1. rhombohedral ordered ZnTa1.5Nb0.5N4 in R-3m, no. 166: mBEEF (remark: doubtful: the cell and its end members may not have kept one structure) ΔE_mix vs. Fd-3m ZnTa2N4 and Fd-3m ZnNb2N4 0.221 meV/atom